Q: What does PBE+D3 give for paraelectric SbSI in Pnma?
A: The bulk modulus is 22 GPa.

Task: estimate the PBE+D3 result for Rb₃Ta₂AsS₁₁ in Cc, No. 9.
Answer: energy of formation -0.9 eV per atom